Computed values

compound  space group  system  functional  mean atomic volume [Å³/atom]
PtCo₃Fe₂  Cmmm  -1% biaxial strain in the (001) plane  DFT-PBE  12.2